[HSE] LiAcFeH6 [P3m1], -1.5% uniaxial strain along [0001]: unit cell dimension a = 4.802 Å, c-axis length = 4.404 Å, ρ = 5.585 g cm⁻³, average nearest-neighbor distance = 1.747 Å, minimum first-shell coordination distance d_min of Li = 1.974 Å, maximum distance from Li to its first-shell neighbors = 1.974 Å
[RPA@r2SCAN] BiRhF6 [R-3]: ΔE_f = -2.00 eV/atom
[EV93] Cu2CdCo6Si3 [Cmmm, orthorhombic]: N(E) within ~0.4 eV of E_F = 0.760 states/eV per atom
[r²SCAN] Nb4Ru5Al [P4/mmm]: theoretical band-gap energy = 0.00 eV
[PET-MAD-S 1.6 (machine-learned potential)] Mg3Zn3SeTe5 [P3m1]: VRH shear modulus G = 17.56 GPa, Hill-averaged Young's modulus = 46.06 GPa, elastic stiffness c11 = 65.59 GPa, elastic stiffness c12 = 29.17 GPa, elastic stiffness c13 = 24.03 GPa, elastic stiffness c33 = 81.05 GPa
[r²SCAN] Cd2GeTe4 [I-42m, tetragonal]: incompressibility = 25 GPa
[r2SCAN+SOC] AlZn2Hf5 [I4/mmm, tetragonal], same cell size and shape as Ti5Zn2Al: N(E) within ~0.2 eV of E_F = 0.688 states/eV per atom
[PET-OMAD-S (machine-learned potential)] Pd3Ni3Ag2AuSn6 [R3], -2% biaxial strain in the (10-10) plane: mean atomic volume = 17.3 Å³ per atom
[PET-OMat-S (machine-learned potential)] Ni4CuAgIn6 [P2/m]: VRH shear modulus G = 37.40 GPa, Hill-averaged Young's modulus = 98.50 GPa, isotropic Poisson ratio (VRH) = 0.317, polycrystalline longitudinal elastic wave velocity v_l = 4.147 km/s, transverse elastic wave velocity in the polycrystal = 2.147 km/s, Debye temperature derived from elastic moduli = 269.7 K
[SevenNet-0 (machine-learned potential)] Ni2Pt5Co2Pd [P2/m, monoclinic]: mean atomic volume = 13.9 Å³ per atom
[GGA-PBEsol] Ni2KIO6 [R3, rhombohedral] (remark: not the ground state): theoretical band-gap energy = 0.00 eV
[GGA-PBEsol] GaBN2 [P-4m2, tetragonal], uniaxial strain ε = +1% along [110] (remark: doubtful: the result may have an error that comes from the set-up or the analysis): electron effective mass m* = 0.46 m0
[MACE-MPA-0 (machine-learned potential)] PtBa4SI2 [P2/m, monoclinic]: mean atomic volume = 39.7 Å³ per atom
[r2SCAN+rVV10] ZrSn2PtS8 [P3m1], +1% uniaxial strain along [1-100] (remark: doubtful): electron effective mass m* = 0.66 m0
[MGGAC] MnBaAs2O8 [C2/m, monoclinic]: theoretical band-gap energy = 2.14 eV
[GGA-PBEsol] strontium hafnate [Cmcm, orthorhombic]: electron effective mass m* = 0.55 m0